We ran HISS on a F substitutional on O (FO) in theta-Al2O3 (O site, CN = 3 (Al), d_avg = 1.79 Å, M = 1 μB (q = 0), 0 μB (q = -1), metastable at q = -1) (remark: one charge is never the lowest (negative U); such values missed their lab check) and found that its Franck–Condon shift dFC in charge state 0, from the geometry of charge state -1 is 2.05 eV, its mean number of phonons emitted (Huang–Rhys factor) on relaxing in charge state 0 from the charge -1 geometry is 46, its effective phonon frequency ħΩ for charge state 0 in the 0/-1 configuration coordinate diagram is 40 meV, its Franck–Condon shift dFC in charge state -1, from the geometry of charge state 0 is 1.82 eV, its mean number of phonons emitted (Huang–Rhys factor) on relaxing in charge state -1 from the charge 0 geometry is 38 and its effective phonon frequency ħΩ for charge state -1 in the 0/-1 configuration coordinate diagram is 42 meV. We ran PBEsol ΔSCF on r2SCAN geometries on an added F atom (bonded to 3 Hf at 2.14 to 2.65 Å and 1 Ti at 2.56 Å; 2.4 Å into the orthorhombic Hf0.5Zr0.5O2 from the electrode's outer plane that the polarization points towards) at interstitial F (2.4 Å into the orthorhombic Hf0.5Zr0.5O2 from the electrode's outer plane that the polarization points towards) in a stack of TiN(111)/orthorhombic Hf0.5Zr0.5O2/TiN(111) stack with 5.6 additional O atoms per nm² (remark: atoms' shifts narrowly missed their lab check; one small model of the interface; the oxide has a head-to-head domain wall; the oxide's binding energies are probably too high) and found that its F 1s core-electron binding energy (CEBE) from the Fermi level, with one-line calibration to experiment is 685.88 eV. We ran r2SCAN+rVV10 on a C atom (in C5H12AlO; bonded to 2 H and Al, and to 3 Ta of the surface) of reacted AlMe2(OiPr) (split into C5H12AlO (on Ta) and H (on Ta)) on bare Ta(110) surface (at a coverage of 0.81/nm²) (remark: other products may be lower) and found that its r(C-H) is 1.11 angstrom, its r(C-Al) is 2.23 angstrom, its minimum C–Ta bond distance to the substrate is 2.27 angstrom, its longest C–Ta(surf) bond length is 2.41 angstrom and its vertical position with respect to the top non-H surface atom prior to adsorption is 1.6 angstrom. We ran r2SCAN+rVV10 on the reaction SiH2Cl2 → SiH2Cl* + Cl* (dissociative adsorption) on bare Pt(111) (1.07 nm² cell) (remark: not checked against measurements; its electronic state is in doubt) and found that its energy change on going from the separated reactants to the product is -1.57 eV. We ran r2SCAN on a Ga atom (bonded to 4 O; to 5 O without the defect; 2.84 Å from the defect) at an O vacancy holding one H (charge +1; as H on metal; the missing O was bonded to 1 In and 2 Ga; nearest metals Ga at 1.8 Å, In at 1.9 Å, Ga at 2.8 Å, Ga at 3.3 Å and Ga at 3.4 Å) in amorphous 2:3:1 indium-gallium-zinc oxide (remark: not checked against measurements; a learned potential made the glass; without the cell's charged background, about 0.2 eV higher per unit of positive charge; with the core hole its sign may differ) and found that its ΔEB(Ga 1s, initial state) with respect to the pristine-film Ga average is 0.40 eV and its initial-state Ga 1s core-level binding energy shift relative to the same atom in the defect-free structure is 0.13 eV. When the gas-phase addition WOF4 + SiH3N(CH3)2 → W(N(CH3)2)(SiH3O)F4 is calculated with transition-state theory with Eckart tunneling on ωB97M-V//ωB97X-D3(BJ) (remark: not checked against measurements; may be far slower at low pressure), the log10 of the high-pressure-limit rate constant (cm³ molecule⁻¹ s⁻¹) at 100 °C is -18.9, the log10 of the high-pressure-limit rate constant (cm³ molecule⁻¹ s⁻¹) at 200 °C is -18.3, the log10 of the high-pressure-limit rate constant (cm³ molecule⁻¹ s⁻¹) at 300 °C is -17.9 and the log10 of the high-pressure-limit rate constant (cm³ molecule⁻¹ s⁻¹) at 400 °C is -17.6. We ran r2SCAN on an O atom (bonded to 3 Ga; 3.06 Å from the defect) at an O vacancy (charge 0; the missing O was bonded to 1 In and 2 Ga; nearest metals Ga at 1.5 Å, In at 1.8 Å, Ga at 2.3 Å, Ga at 3.2 Å and Ga at 3.4 Å) in amorphous ternary oxide containing indium and gallium in a mole ratio of 1 to 5 (remark: such values missed their lab check; a learned potential made the glass) and found that its ¹⁷O quadrupole coupling constant (C_Q) is 5.33 MHz and its EFG asymmetry parameter η is 0.67. We ran HISS on oxygen vacancy near the HfO2/GaAs(110) interface (interface 1 (upper GaAs(110) against HfO2) + 3.2 Å into a-HfO2, site with 4 bonded Hf) (remark: one site in one model; shallow levels aren't counted; a lower structure may be missing) and found that its q(EF = E_VBM), GaAs is 2 e and its stable charge q at the GaAs conduction-band edge Fermi level position is 0.00 e.